## Ga-Zn-O in the amorphous phase (Ga:Zn at. ratio 2:1), O atom (bonded to 1 Ga and 3 Zn; 2.94 Å from the defect) at interstitial H (charge -1; as H on metal; nearest metals Ga at 1.6 Å, Ga at 2.7 Å, Zn at 3.0 Å, Zn at 3.0 Å and Ga at 3.1 Å)
LAK on r²SCAN geometries results
remark: such values missed their lab check; a learned potential made the glass; usually not the lowest form at this charge
¹⁷O quadrupole coupling constant (C_Q): 2.51 MHz

## amorphous In-Zn oxide (In:Zn = 1:1), Zn atom (bonded to 4 O at 1.91 to 2.01 Å), defect-free, quenched sample 5
HSE06 on r²SCAN geometries results
remark: such values missed their lab check; a learned potential made the glass; the sign means little, as η is near 1
C_Q (e²qQ/h) of ⁶⁷Zn: -14.2 MHz

## reactant complex of the gas-phase ligand exchange AlF3 + Si(CH3)3(N(CH3)2) → Al(N(CH3)2)F2 + SiF(CH3)3, singlet
PW6B95-D3(BJ)//ωB97X-D3(BJ) results
remark: not checked against measurements
enthalpy change from the free reactants at 298 K: -186.7 kJ mol⁻¹

## H-passivated Si(111) (one H per top Si) after 5.2 per nm² of H-to-Cl exchange, one impact of a neutral 25 eV Ar atom, incident along the normal, on a line that passes 1.16 Å from Cl 2.0 Å above the top and 1.16 Å from Si 0.1 Å below the top, slab at 0 K, depths below the host's highest atom, negative above it
r²SCAN molecular dynamics results
remark: one trajectory, not a mean
projectile depth d(t = 1.2 fs): -5.49 Å
projectile depth d(t = 7.1 fs): -4.84 Å
projectile depth d(t = 13 fs): -4.20 Å
projectile depth d(t = 19 fs): -3.57 Å
projectile depth d(t = 24.1 fs): -3.11 Å
projectile depth d(t = 26.8 fs): -2.90 Å

## Ga-Zn-O in the amorphous phase (Ga:Zn at. ratio 5:1), O atom (bonded to 2 Ga and 1 Zn; 3.21 Å from the defect) (the lower in coupling of 2 such) at an O vacancy holding one H (charge -1; as H on metal; the missing O was bonded to 3 Ga; nearest metals Ga at 1.6 Å, Ga at 1.7 Å, Ga at 2.1 Å, Ga at 3.2 Å and Ga at 3.6 Å)
HSE06 on r²SCAN geometries results
remark: such values missed their lab check; a learned potential made the glass; metals trap two of the electrons
¹⁷O quadrupole coupling constant (C_Q): 5.48 MHz

## Sr-doped m-ZrO2 (space group P21/c), 3.12 cat.% Sr, with 1.56% compensating and 3.12% uncompensated vacancies on the O sites, stress-free, one quasi-random Zr31SrO61 cell
r²SCAN+rVV10 results
Born effective charge Z* of Sr (average): 2.56 e
Born effective charge Z* of Zr (average): 5.16 e
Born effective charge Z* of O (average): -2.67 e

## adsorbate-free Ru(0001), band of the symmetric Ru-Mo stretch of Mo bonded to three Cl and four Ru (mixed with the motion of the slab's own bonds; Mo-Cl stretch of Cl bonded to Mo and Ru; one mode per cell) at the reacting site after the step MoCl4* → MoCl3* + Cl* (earlier: MoCl5 dissociates at its bond to Cl), 1.0 nm² cell
rev-vdW-DF2 results
remark: not checked against measurements; the product may have lower forms
infrared intensity per cell for polarization perpendicular to the surface: 0.0 km/mol

## GaN (P63mc) with Cl on 1.39% of the N sites (6.1×10²⁰ cm⁻³), periodic array of neutral dopants, at the undoped r2SCAN lattice, no spin-orbit coupling
TASK on r²SCAN geometries results
remark: not checked against measurements
number of conduction electrons per impurity atom: 2

## Ga-Zn-O in the amorphous phase (Ga:Zn at. ratio 1:5), O atom (neighbours Ga at 1.85 Å (which has 4 O), Zn at 1.93 Å (4 O), Zn at 1.93 Å (4 O)), defect-free, quenched sample 4, 1 eV broadening, energy scale calibrated to ZnO's measured peak
r²SCAN with half a core hole results
remark: such values missed their lab check; a learned potential made the glass
onset energy of the oxygen K-edge NEXAFS spectrum at the 0.25 Mb level: 531.94 eV
intensity-weighted mean energy of the O K-edge absorption (528–548 eV): 538.88 eV
E_peak of the O K-edge absorption (single peak): 538.1 eV

## isolated Co adatom on monolayer WS2 under 1.5% biaxial tensile strain
transition-state theory on r²SCAN+rVV10 results
remark: this method missed its lab check on barriers
single-path hopping rate in the most favorable direction at 25 °C: 0.059 s⁻¹
single-path hopping rate in the most favorable direction at 100 °C: 37 s⁻¹
single-path hopping rate in the most favorable direction at 250 °C: 56000 s⁻¹
single-path hopping rate in the most favorable direction at 400 °C: 3.2e+06 s⁻¹

## the gas-phase ion-pair formation e⁻ + PdCl2(cod) → PdCl2⁻ + cod⁺ + e⁻, cod: 1,5-cyclooctadiene
B2GP-PLYP-D3(BJ)//ωB97X-D3(BJ) results
remark: not checked against measurements
0 K thermochemical threshold energy: 7.51 eV

## rutile (TiO2), Mn_Ti center, charge +1, spin 2, about C1 symmetry, nucleus: Ti with 6 O at 1.91 to 2.07 Å, 2.92 Å from the atom with the most spin, mean of 2 alike
HSE06 hybrid DFT results
remark: hardly checked against measurements for such a metal; a lower, rearranged state exists
A_iso(⁴⁷Ti): -1.53 MHz
⁴⁷Ti anisotropic hyperfine coupling b (A∥ = a + 2b): -0.22 MHz

## [VOF(H2O)4]⁺(aq) = [VOF(OH)(H2O)3](aq) + H⁺(aq)
r²SCAN-D4/SMD//B3LYP-D4 with 12 explicit outer waters results
remark: the same calculation in ωB97M-V/SMD missed its lab check; the method's mean absolute error on like measurements is 2.6 log units; a structure keeps a stray imaginary mode
−log Ka at 25 °C: 4.2

## CH2CH2I adsorbed on the Ir(111) surface with 3.1 preadsorbed acetylacetonate ligands per nm², 1.61 nm² cell, acac: acetylacetonate
optB88-vdW//rev-vdW-DF2 results
remark: the same calculation in rev-vdW-DF2 missed its lab check on clean surfaces; the layer rearranges into a higher form than its reference, and a lower one may exist; an adsorbed state may be short-lived; the layer has a lower arrangement that the search missed; the search may have missed a lower arrangement of the layer; the clean surface's cell may differ in width
adsorption energy difference from the bare surface (positive if weaker): 0.72 eV

## bare Ag(111) substrate, ordered monolayer of the carboxylic acid C12H22O2 (R-COOH → RCOO* + ½ H2, R = undec-10-enyl)
BEEF-vdW on rev-vdW-DF2 geometries results
remark: not checked against measurements; a small difference, which magnifies errors
reaction energy per additional molecule as coverage goes from 3.97 to 4.63 nm⁻² (negative if favourable): -0.6 eV
reaction energy per additional molecule as coverage goes from 4.63 to 5.56 nm⁻² (negative if favourable): 0.4 eV

## first intermediate in the aqueous oxidation of the Si-Si bond of SiH2(OH)-SiH3 (a cluster model of silicon) by H2O2 with HCl, 3 further explicit waters, etchant at 1 mol/L, its parts already together, multistep oxidation; at this point: adduct
ωB97M-V/SMD//B3LYP-D4 results
WBI(Si–Si_leaving): 0.98
IAO partial charge of the central Si: 0.79 e
net atomic charge of the leaving Si from IAO population analysis: 0.35 e

## clean GaN(10-10), reaction GaCl3(g) → GaCl2* + Cl* (dissociative adsorption; GaCl2 goes to the Ga atom and Cl to the N atom) at two top atoms that face each other across a trough (bare Ga and bare N), 1.32 nm² cell
rev-vdW-DF2//r²SCAN+rVV10 results
remark: not checked against measurements
adsorption energy prior to reaction, negative for binding: -2.86 eV

## 2nd TS for Hf-O cleavage with HF2⁻(aq) as the etching species and the Hf(OH)3-OHf(OH)3 cluster standing in for HfO2, no further explicit waters, etchant at 1 mol/L, a path on which the metal first binds the new group; at this point: Hf-F forms
B3LYP-D4/C-PCM results
imaginary frequency magnitude: 96 1/cm

## Al3Zr (space group Pm-3m), interstitial C next to a vacancy of Zr
PBEsol + defect scattering theory results
remark: not checked against measurements
specific residual resistivity (dilute limit): 18.2 μΩ cm per at.%

## adsorbate-free Mo(110), Si atom (in SiH; bonded to H, and to 4 Mo of the surface) of reacted SiH3 (split into SiH (on Mo) and 2 × H (on Mo)), coverage 0.89 per nm²
PBEsol ΔSCF on r²SCAN+rVV10 geometries results
remark: its lab check passed, but had no case like this; other products may be lower
binding energy of the Si 2p3/2 photoemission line (zero at the Fermi level, calibrated using one measured line): 98.78 eV

## Ga-Zn-O in the amorphous phase (Ga:Zn at. ratio 1:1), O atom (neighbours Ga at 1.84 Å (which has 5 O), Ga at 1.88 Å (4 O), Zn at 1.96 Å (4 O)), defect-free, quenched sample 3, 1 eV broadening, energy scale calibrated to ZnO's measured peak
r²SCAN with a full core hole results
remark: such values missed their lab check; a learned potential made the glass
onset energy of the oxygen K-edge NEXAFS spectrum at the 0.25 Mb level: 532.05 eV
intensity-weighted mean energy of the O K-edge absorption (528–548 eV): 539.15 eV
E_peak (O K-edge XAS, peak 1 of 4): 533.9 eV
energy position of oxygen K-edge XANES peak 2 of 4: 538.1 eV
position of the 3rd of 4 oxygen K-edge X-ray absorption peaks: 541.7 eV
O K-edge NEXAFS peak position (4th of 4): 547.2 eV

## gas-phase protolysis Cu(dmap)2 + HCOOH → Cu(HCOO)(dmap) + Hdmap, Hdmap: 1-dimethylamino-2-propanol, dmap: 1-dimethylamino-2-propoxide
PBE0-D3(BJ)//ωB97X-D3(BJ) results
remark: the same calculation in ωB97M-V missed its lab check on transition metals' reaction enthalpies
enthalpy of reaction at 298 K: 8.0 kJ mol⁻¹

## the aqueous cleavage of the Ge-O bond of GeH(GeH3)2-OH (a cluster model of germanium) by acid hydrolysis with H3O⁺, 3 further explicit waters, etchant at 1 mol/L, associative path
ωB97M-V/SMD//B3LYP-D4 results
remark: this method missed its lab check; rough, as its top isn't a saddle
gas-phase electronic contribution to ΔG‡ at 25 °C: -36.1 kJ mol⁻¹
continuum solvation contribution to ΔG‡ at 25 °C: -0.9 kJ mol⁻¹
ZPE contribution to ΔG‡ at 25 °C: 8.8 kJ mol⁻¹
thermal enthalpy term ΔH‡_therm of the Gibbs energy of activation at 25 °C: -0.3 kJ mol⁻¹
contribution of the entropy of activation to ΔG‡ at 25 °C (−TΔS‡): 53.8 kJ mol⁻¹

## HfZrO4 (space group Pc), Rh on Hf's site, polar orthorhombic phase, Hf and Zr in alternate (001) planes, charge 0, spin 1/2, about C1 symmetry, nucleus: O with 1 Rh at 2.07 Å, 2 Zr at 2.13 to 2.25 Å and 1 Hf at 2.35 Å, 2.07 Å from the atom with the most spin
r²SCAN on HSE06 geometries results
eQV_zz/h at the ¹⁷O nucleus: -4.49 MHz
net unpaired spin inside the atomic Voronoi polyhedron: 0.098 electrons

## first intermediate in the cleavage of the Zr–O bond of the ZrO2 cluster model Zr(OH)F2-OZr(OH)3 by HF in aqueous solution, 3 further explicit waters, etchant at 1 mol/L, a path on which the metal first binds the new group; at this point: with the bond whole and a new group other than water on the metal
B3LYP-D4/C-PCM results
length of the Zr–O bond to the leaving group: 1.991 Å

## thermal ALD of HfSi on Si-terminated HfSi(210) (axes b < c < a) from HfBr4, then SiH4, then H2, doses: 10 Pa for 2 s then 100 Pa for 10 s then 100 Pa for 10 s, with 5 s purges
a mean-field microkinetic model on optB88-vdW//rev-vdW-DF2 (worse than guessing on published processes) results
remark: this model missed its lab check; no growth of HfSi; that may be false, as this functional puts deposition too far uphill
net Hf loading per cycle at T = 400 °C: 0.00 atoms/nm²
net Si loading per cycle at T = 400 °C: 0.00 atoms/nm²

## ferroelectric LiNbO3, K_Li center, in the growth that favours it most, with chemical potentials relative to the elements of -2.87 eV for K and -2.97 eV for Li
r²SCAN with HSE06 band edges results
remark: not converged with the cell's size; not checked against measurements
formation energy E_f of the defect with charge +4 for a Fermi level at the top of the valence band: -2.87 eV
formation energy E_f of the defect with charge +3 for a Fermi level at the top of the valence band: -1.19 eV
formation energy E_f of the defect with charge +1 for a Fermi level at the top of the valence band: 0.86 eV
formation energy E_f of the defect with charge 0 for a Fermi level at the top of the valence band: 1.90 eV
energy of defect formation with the Fermi level at the gap centre: 1.90 eV

## the gas-phase protolysis SiI2(CH3)2 + HI → SiI3CH3 + CH4
transition-state theory with Eckart tunneling on PBE0-D3(BJ)//ωB97X-D3(BJ) results
remark: the same calculation in ωB97M-V missed its lab check on rates
decadic logarithm of the reaction rate constant in cm³ per molecule per second at 100 °C in the high-pressure limit: -37.5
decadic logarithm of the reaction rate constant in cm³ per molecule per second at 200 °C in the high-pressure limit: -32.5
decadic logarithm of the reaction rate constant in cm³ per molecule per second at 300 °C in the high-pressure limit: -29.2
decadic logarithm of the reaction rate constant in cm³ per molecule per second at 400 °C in the high-pressure limit: -26.8

## 4H-SiC, Os_Si center, 4H polytype, charge +1, spin 1/2, on the quasi-cubic site of Si, about Cs symmetry, nucleus: C with 3 Si at 1.90 to 1.91 Å and 1 Os at 1.98 Å, 1.98 Å from the atom with the most spin, mean of 3 alike
r²SCAN on HSE06 geometries results
net unpaired spin inside the atomic Voronoi polyhedron: 0.036 electrons

## OH on Se's site in free-standing monolayer SnSe (puckered)
dielectric-dependent range-separated hybrid r²SCAN results
remark: the defect holds the carrier little better than the perfect sheet does; an unsure charge correction; such values missed their lab check
(2-/-) CTL above the VBM: 2.15 eV
(2-/-) CTL below the CBM: 0.04 eV
(-1/-2) charge transition level relative to the vacuum level: -2.93 eV

## gaseous WO2(NEt2)2⁻, doublet, anion of: bis(diethylamido)dioxotungsten
ωB97X-D3(BJ) results
distance between the central W atom and a coordinating O atom: 1.754 Å
shortest W–N bond length (central atom to ligand): 2.021 Å
longest W–N distance from the central atom to a ligand: 2.041 Å
N–W–N angle: 89 deg
narrowest N–W–O angle: 109 deg
largest nitrogen–tungsten–oxygen bond angle: 115 deg

## HfC (space group Fm-3m), platinum diffusing by the vacancy mechanism, on C's site, paired with a vacancy of C
r2SCAN meta-GGA results
q_Bader(Pt) at the transition state: -1.34 e
Pt magnetic moment at the saddle point: 0 μB
saddle-point relaxation volume: 24.9 Å^3
minimum Pt-C distance at the transition state: 2.15 Å
minimum Pt-Hf distance at the transition state: 2.51 Å